Simulation summary

| Crystal | Space group | Method | Volume [A^3/atom] |
|---|---|---|---|
| Ti<sub>5</sub>Ta | Cmmm | DFT-PBEsol | 17 |
| Y<sub>6</sub>Pd<sub>2</sub>LiHg<sub>3</sub> | I4mm | MACE-MPA-0 (machine-learned potential) | 24 |